Calculated properties

## CuPN2 (I-42d), -1.6% uniaxial strain along [001]
r2SCAN results
directional harmonic mean hole mass ⟨1/mh*⟩⁻¹: 2.119 m0
median optical transition energy: 8.482 eV
strain energy Es: 1.682 meV atom⁻¹
stress along the uniaxial loading direction (positive for tension): -3.388 GPa

## Al6BAs7 (#160)
r2SCAN results
directional harmonic mean hole mass ⟨1/mh*⟩⁻¹: 0.229 m0